First-principles data

gaseous Hacnac⁻, doublet, anion of: 4-methylamino-3-penten-2-one by ωB97X-D3(BJ) (remark: more diffuse functions might bind the anion more; the ion is at best metastable) → zero-point energy correction 4.369 eV
gaseous Sn(NHMe)4⁻, doublet, anion of: tetrakis(methylamido)tin by ωB97X-D3(BJ) → zero-point energy correction 5.792 eV
gaseous OsOF⁺, singlet, cation of: fluorooxoosmium by ωB97X-D3(BJ) (remark: a ground state's spin is unsure) → zero-point energy correction 0.129 eV
gaseous CoF2⁻, triplet, anion of: cobalt difluoride by ωB97X-D3(BJ) → zero-point energy correction 0.087 eV
gaseous Ru(CO)4(CNMe), name: tetracarbonyl(methyl isocyanide)ruthenium by ωB97X-D3(BJ) → zero-point energy correction 2.216 eV
gaseous SiMe⁻, triplet, anion of: methylsilicon by ωB97X-D3(BJ) → zero-point energy correction 0.942 eV, smallest harmonic wavenumber 586 cm^-1, largest harmonic wavenumber 3061 cm^-1
gaseous PHMe⁻, singlet, anion of: hydrido(methyl)phosphorus by ωB97X-D3(BJ) → zero-point energy correction 1.187 eV, smallest harmonic wavenumber 236 cm^-1, largest harmonic wavenumber 3074 cm^-1
gaseous Hf(CF3)Cl3⁻, doublet, anion of: trichloro(trifluoromethyl)hafnium by ωB97X-D3(BJ) → zero-point energy correction 0.417 eV, smallest harmonic wavenumber 34 cm^-1, largest harmonic wavenumber 1160 cm^-1
gaseous Se(iPr), name: isopropylselenium by ωB97X-D3(BJ) → zero-point energy correction 2.557 eV
gaseous CrCl4, name: chromium tetrachloride by ωB97X-D3(BJ) → zero-point energy correction 0.161 eV, smallest harmonic wavenumber 122 cm^-1, largest harmonic wavenumber 512 cm^-1
gaseous SnF2(OH)⁻, singlet, anion of: difluoro(hydroxo)tin by ωB97X-D3(BJ) → zero-point energy correction 0.428 eV, smallest harmonic wavenumber 111 cm^-1, largest harmonic wavenumber 3871 cm^-1
gaseous WCl⁻, quintet, anion of: tungsten monochloride by ωB97X-D3(BJ) → zero-point energy correction 0.019 eV, harmonic frequency ωe 300 cm^-1
gaseous IrOCl⁺, doublet, cation of: chlorooxoiridium by ωB97X-D3(BJ) → zero-point energy correction 0.110 eV
gaseous FeO(OH)2⁺, quartet, cation of: dihydroxooxoiron by ωB97X-D3(BJ) (remark: a ground state's spin is unsure) → zero-point energy correction 0.759 eV, smallest harmonic wavenumber 141 cm^-1, largest harmonic wavenumber 3779 cm^-1
gaseous HfH3⁺, singlet, cation of: hafnium trihydride by ωB97X-D3(BJ) → zero-point energy correction 0.459 eV
gaseous Te(NCO)2⁻, doublet, anion of: bis(isocyanato)tellurium by ωB97X-D3(BJ) → zero-point energy correction 0.663 eV, largest harmonic wavenumber 2330 cm^-1